Within transition-state theory on rev-vdW-DF2//r²SCAN+rVV10, the reaction Ru(C6H6)(chd·H)* + H2 → RuH(C6H6)(chd·H)* + H* (with that H on an atom that held the fragment) on amorphous TiO2 with 4.1 OH per nm², carrying the product of O-H* + Ru(C6H6)(chd) → O-Ru(C6H6)(chd·H)* (1.46 nm² cell, gas at 10 Pa) (remark: not checked against measurements; a lower path may exist; one patch of a glass that a learned potential made; with estimated vibrations) is found to have a log10[k(250 °C)/s⁻¹] for the adsorbed precursor state reacting of 1.7.
The reaction RuO4 → RuO4 (which only trades O with the surface, and is left with no bond to it) on α-cristobalite SiO2(101) with 4.9 Cl per nm² (1.63 nm² cell, gas at 10 Pa) was studied in transition-state theory on HSE06-D3(BJ)//r²SCAN+rVV10 (remark: r2SCAN+rVV10 missed its lab check on sticking probabilities; its electronic state is in doubt; with estimated vibrations), where its log10[k(250 °C)/s⁻¹] for the adsorbed precursor state reacting equals -16.6.
The reaction Ge-H* + Hf(NMe2)4 → Ge-Hf(NMe2)3* + HNMe2 (Hf(NMe2)4 = tetrakis(dimethylamido)hafnium) on Si<sub>0.5</sub>Ge<sub>0.5</sub>(100) surface with each dimer's Si bearing OH and its Ge bearing H, on alternate sides of the dimer row (1.22 nm² supercell, gas pressure 10 Pa) was studied in transition-state theory on optB88-vdW//r²SCAN+rVV10 (remark: r2SCAN+rVV10 missed its lab check on sticking probabilities; one random arrangement of the alloy; with estimated vibrations), where its log10[k(250 °C)/s⁻¹] for the adsorbed precursor state reacting equals 8.5.
The reaction [C5H7O2]* + RuCpEt(CO)2 → [C5H7O2]Ru(C5H5)Et(CO)* + CO (RuCpEt(CO)2 = dicarbonyl(cyclopentadienyl)(ethyl)ruthenium) at a full inhibitor layer of acetylacetone (enol) (bound by Hacac → C5H7O2* + ½ H2; 2.5 per nm²), less one molecule per cell, on Ru(0001) (clean surface) (1.57 nm² supercell, gas pressure 10 Pa) was studied in transition-state theory on r²SCAN+rVV10 (remark: not checked against measurements; from a constrained structure, not a true saddle; with estimated vibrations), where its log10[k(250 °C)/s⁻¹] for the adsorbed precursor state reacting equals 2.0.
The reaction MoOCl4 → MoOCl3* + Cl* at a full inhibitor layer of butanethiol (bound by BuSH → C4H9S* + ½ H2; 5.6 per nm²), less one molecule per cell, on pristine TiN(100) (1.78 nm² supercell, gas pressure 10 Pa) was studied in transition-state theory on optB88-vdW//r²SCAN+rVV10 (remark: not checked against measurements; from a constrained structure, not a true saddle; the adsorbed precursor is ionized, so this holds only at about one per cell; the inhibitors move aside, over an unknown barrier; the reference layer relaxed to a lower form; the top may be a constrained point on the way into the layer; with estimated vibrations), where its log10[k(400 °C)/s⁻¹] for the adsorbed precursor state reacting equals 8.8.
The reaction O-[C3H9Si]* + InCp → O-In* + [C3H9Si]C5H5 (InCp = (cyclopentadienyl)indium) at a full inhibitor layer of (dimethylamino)trimethylsilane (bound by SiMe3(NMe2) + H* → SiC3H9* + C2H7N; 2.7 per nm²), less one molecule per cell, on a-Al<sub>2</sub>O<sub>3</sub> slab with 7.2 surface OH per nm² (1.11 nm² supercell, gas pressure 10 Pa) was studied in transition-state theory on ωB97M-V//r²SCAN+rVV10 (remark: not checked against measurements; one patch of a glass that a learned potential made; the slab has a lower form; with estimated vibrations), where its log10[k(250 °C)/s⁻¹] for the adsorbed precursor state reacting equals -11.4.
Within transition-state theory on rev-vdW-DF2//r²SCAN+rVV10, the reaction Si-H* + MoO2Cl2 → Si-MoO2Cl* + HCl on Si(110), with one H on each top Si atom (1.25 nm² cell, gas at 10 Pa) (remark: this method missed its lab check on sticking probabilities; a higher saddle may lie on the way; a spin crossing wasn't calculated; an unconfirmed saddle; from a constrained structure, not a true saddle) is found to have a log10[k(250 °C)/s⁻¹] for the adsorbed precursor state reacting of -3.1.
Within transition-state theory on optB88-vdW//r²SCAN+rVV10, the reaction [C2H3O2]* + Ta(NMe2)5 → NMe2* + [C2H3O2]Ta(NMe2)4* (Ta(NMe2)5 = pentakis(dimethylamido)tantalum) at a full inhibitor layer of acetic acid (bound by AcOH → C2H3O2* + ½ H2; 5.2 per nm²), less one molecule per cell, on bare cubic-phase TaN(100) with a distortion (1.54 nm² supercell, gas pressure 10 Pa) (remark: not checked against measurements; from a constrained structure, not a true saddle; its electronic state is in doubt; the ideal slab's distortion is peculiar to this cell; with estimated vibrations) is found to have a log10[k(250 °C)/s⁻¹] for the adsorbed precursor state reacting of -20.0.